| crystal | symmetry | functional | result |
|---|---|---|---|
| K2CuBr3 | Pnma | HSE06 | calculated direct band gap 3.55 eV; D_calc 3.39 g cm⁻³; energy above the convex hull of competing phases -2 meV per atom |
| Sc2SeS | R-3m | r2SCAN | magnetization M 0.00 μB per atom |
| Fe6Ga2B | Fm-3m | r2SCAN | volume per atom 11.8 Å^3/atom |
| CaMnSnO4 | Pmc2_1 | HSE06 | volume per atom 12.2 Å^3/atom |
| MgCd3S4 | P-43m | r2SCAN | volume per atom 24.7 Å^3/atom |
| Cs2Th3Te6 | C2/m | phonons alone in r2SCAN, at 300 K | r2SCAN electron mean free path at 300 K 1.1 nm |
| Sc3Se3S | I4_132 | r2SCAN, for the best-conducting or the mean polarisation | first plasmon energy Ep (best-conducting or mean polarisation) 1.19 eV |
| Mn2Cr3O12 | P2_1/c | r2SCAN+U | D_calc 3.22 g cm⁻³; energy above the convex hull of competing phases 35 meV per atom |